DFT results

hybrid DFT (HSE06) gives tetragonal Na8BeAl4Si7O24Cl2 (#81) (temperature: 300) a HSE06 BTE lattice thermal conductivity κ_L in the best-conducting direction at 300 K of 4.11 W m⁻¹ K⁻¹, an average isotopically pure lattice thermal conductivity at 300 K (BTE, HSE06) of 4.04 W m⁻¹ K⁻¹, a relative weight of the four-phonon channel in the scattering of phonons that carry heat, from HSE06-based Boltzmann transport at 300 K of 13.7 %, a Λ at κ_cum/κ_L = 0.5 (HSE06 phonon BTE, 300 K) of 81.8 nm, a BTE-calculated a-axis lattice thermal conductivity κ_L at T = 300 K at the HSE06 level of 4.11 W m⁻¹ K⁻¹ and a BTE-calculated LTC along the b axis at 300 K using HSE06 of 4.11 W m⁻¹ K⁻¹.
hybrid DFT (HSE06) predicts that rhombohedral Ca2AsI (#166) has a HSE06 BTE lattice thermal conductivity κ_L in the best-conducting direction at 300 K of 2.11 W m⁻¹ K⁻¹.
hybrid DFT (HSE06) gives beta-niobium oxynitride (temperature: 300) a HSE06 BTE lattice thermal conductivity κ_L in the best-conducting direction at 300 K of 21.22 W m⁻¹ K⁻¹, an average isotopically pure lattice thermal conductivity at 300 K (BTE, HSE06) of 20.58 W m⁻¹ K⁻¹, a relative weight of the four-phonon channel in the scattering of phonons that carry heat, from HSE06-based Boltzmann transport at 300 K of 2.4 %, a Λ at κ_cum/κ_L = 0.5 (HSE06 phonon BTE, 300 K) of 53.3 nm, a BTE-calculated a-axis lattice thermal conductivity κ_L at T = 300 K at the HSE06 level of 20.08 W m⁻¹ K⁻¹ and a BTE-calculated LTC along the b axis at 300 K using HSE06 of 21.22 W m⁻¹ K⁻¹.
hybrid DFT (HSE06) gives Na5BiO5 (C2/m) (temperature: 300) a HSE06 BTE lattice thermal conductivity κ_L in the best-conducting direction at 300 K of 6.08 W m⁻¹ K⁻¹, an average isotopically pure lattice thermal conductivity at 300 K (BTE, HSE06) of 4.41 W m⁻¹ K⁻¹, a relative weight of the four-phonon channel in the scattering of phonons that carry heat, from HSE06-based Boltzmann transport at 300 K of 10.3 %, a Λ at κ_cum/κ_L = 0.5 (HSE06 phonon BTE, 300 K) of 24.2 nm, a BTE-calculated a-axis lattice thermal conductivity κ_L at T = 300 K at the HSE06 level of 4.00 W m⁻¹ K⁻¹ and a BTE-calculated LTC along the b axis at 300 K using HSE06 of 6.08 W m⁻¹ K⁻¹.
hybrid DFT (HSE06) predicts that chalcopyrite AgAlS2 (I-42d) (temperature: 300) has a HSE06 BTE lattice thermal conductivity κ_L in the best-conducting direction at 300 K of 1.48 W m⁻¹ K⁻¹, an average isotopically pure lattice thermal conductivity at 300 K (BTE, HSE06) of 1.44 W m⁻¹ K⁻¹, a relative weight of the four-phonon channel in the scattering of phonons that carry heat, from HSE06-based Boltzmann transport at 300 K of 28.7 %, a Λ at κ_cum/κ_L = 0.5 (HSE06 phonon BTE, 300 K) of 26.3 nm, a BTE-calculated a-axis lattice thermal conductivity κ_L at T = 300 K at the HSE06 level of 1.48 W m⁻¹ K⁻¹ and a BTE-calculated LTC along the b axis at 300 K using HSE06 of 1.48 W m⁻¹ K⁻¹.
hybrid DFT (HSE06) predicts that trigonal SrMg5Sb4 (#164) (temperature: 300) has a HSE06 BTE lattice thermal conductivity κ_L in the best-conducting direction at 300 K of 1.30 W m⁻¹ K⁻¹, an average isotopically pure lattice thermal conductivity at 300 K (BTE, HSE06) of 1.27 W m⁻¹ K⁻¹, a relative weight of the four-phonon channel in the scattering of phonons that carry heat, from HSE06-based Boltzmann transport at 300 K of 17.0 %, a Λ at κ_cum/κ_L = 0.5 (HSE06 phonon BTE, 300 K) of 7.5 nm, a BTE-calculated a-axis lattice thermal conductivity κ_L at T = 300 K at the HSE06 level of 1.23 W m⁻¹ K⁻¹ and a BTE-calculated LTC along the b axis at 300 K using HSE06 of 1.23 W m⁻¹ K⁻¹.
hybrid DFT (HSE06) predicts that CaAlO(BO3) (Ccc2) has a HSE06 BTE lattice thermal conductivity κ_L in the best-conducting direction at 300 K of 4.56 W m⁻¹ K⁻¹.
hybrid DFT (HSE06) predicts that triclinic Cu2ZnGeTeS3 (#1) (temperature: 300) has a HSE06 BTE lattice thermal conductivity κ_L in the best-conducting direction at 300 K of 5.14 W m⁻¹ K⁻¹, an average isotopically pure lattice thermal conductivity at 300 K (BTE, HSE06) of 4.82 W m⁻¹ K⁻¹, a relative weight of the four-phonon channel in the scattering of phonons that carry heat, from HSE06-based Boltzmann transport at 300 K of 12.6 %, a Λ at κ_cum/κ_L = 0.5 (HSE06 phonon BTE, 300 K) of 110.7 nm, a BTE-calculated a-axis lattice thermal conductivity κ_L at T = 300 K at the HSE06 level of 4.53 W m⁻¹ K⁻¹ and a BTE-calculated LTC along the b axis at 300 K using HSE06 of 4.69 W m⁻¹ K⁻¹.